Task: estimate the r2SCAN+rVV10 with the gap of HSE06, with independent particles result for Bi4Te3S3 (R3m).
Answer: extinction coefficient κ of the film at a wavelength of 248 nm 2.72 and refractive index n of the film at 248 nm 0.85

Q: What does r2SCAN with the gap of HSE06, with independent particles give for SrCaPbMoO6 (Pc)?
A: The extinction coefficient κ of the film at a wavelength of 248 nm is 1.06 and the refractive index n of the film at 248 nm is 2.52.

Q: What does r2SCAN with the gap of HSE06, with independent particles give for BaBi3O4SeI (Pmn21)?
A: The extinction coefficient κ of the film at a wavelength of 248 nm is 1.42 and the refractive index n of the film at 248 nm is 2.66.

Q: What does r2SCAN with the gap of HSE06, with independent particles give for Bi4WO8Te (Pnc2)?
A: The extinction coefficient κ of the film at a wavelength of 248 nm is 1.81 and the refractive index n of the film at 248 nm is 2.77.

Q: What does r2SCAN with the gap of HSE06, with independent particles give for SnICl (P3m1)?
A: The extinction coefficient κ of the film at a wavelength of 248 nm is 2.09 and the refractive index n of the film at 248 nm is 3.08.

Task: estimate the r2SCAN+U with the gap of HSE06, with independent particles result for Mn5Ti3Ge2O20 (P2/m).
Answer: extinction coefficient κ of the film at a wavelength of 248 nm 1.58 and refractive index n of the film at 248 nm 2.90

Q: What does r2SCAN+D4 with the gap of HSE06, with independent particles give for Li4Cu2Te2Se (P-3m1)?
A: The extinction coefficient κ of the film at a wavelength of 248 nm is 1.43 and the refractive index n of the film at 248 nm is 2.76.

Q: What does r2SCAN+U with the gap of HSE06, with independent particles give for Pb2MgMoO6 (Pnma)?
A: The extinction coefficient κ of the film at a wavelength of 248 nm is 1.17 and the refractive index n of the film at 248 nm is 2.48.

Task: estimate the r2SCAN+U with the gap of HSE06, with independent particles result for TiNbO3N (Amm2).
Answer: extinction coefficient κ of the film at a wavelength of 248 nm 1.88 and refractive index n of the film at 248 nm 2.84

Task: estimate the r2SCAN with the gap of HSE06, with independent particles result for Ga4OSe4 (Cm).
Answer: extinction coefficient κ of the film at a wavelength of 248 nm 1.46 and refractive index n of the film at 248 nm 3.09

Q: What does r2SCAN, with independent particles give for Co3RuB5 (Cm)?
A: The extinction coefficient κ of the film at a wavelength of 248 nm is 2.21 and the refractive index n of the film at 248 nm is 2.39.

Task: estimate the r2SCAN+rVV10 with the gap of HSE06, with independent particles result for Ca4SnTe5 (R-3m).
Answer: extinction coefficient κ of the film at a wavelength of 248 nm 2.43 and refractive index n of the film at 248 nm 1.89

Task: estimate the r2SCAN+rVV10 with the gap of HSE06, with independent particles result for ScHfIrPtSb2 (P3m1).
Answer: extinction coefficient κ of the film at a wavelength of 248 nm 2.04 and refractive index n of the film at 248 nm 2.89

Task: estimate the r2SCAN with the gap of HSE06, with independent particles result for In2Ta4O11 (R-3c).
Answer: extinction coefficient κ of the film at a wavelength of 248 nm 0.89 and refractive index n of the film at 248 nm 2.88

Q: What does r2SCAN+rVV10 with the gap of HSE06, with independent particles give for In2SeS (R3m)?
A: The extinction coefficient κ of the film at a wavelength of 248 nm is 2.09 and the refractive index n of the film at 248 nm is 2.91.

Task: estimate the r2SCAN with the gap of HSE06, with independent particles result for Cu3AlTe2I2 (P-4m2).
Answer: extinction coefficient κ of the film at a wavelength of 248 nm 1.62 and refractive index n of the film at 248 nm 3.00